First-principles data

crystal  space group  theory  interband ε2 (3 eV)  interband ε2 (5 eV)
Mg3In11  Immm, No. 71  r²SCAN  6.0  1.1